First-principles data

Q: What does r2SCAN+rVV10 give for Fm-3m Au(110) on Pa-3 ZnSe2(110), fit 4?
A: The shortest film–substrate distance is 2.41 angstrom and the interfacial dipole energy is 0.178 eV.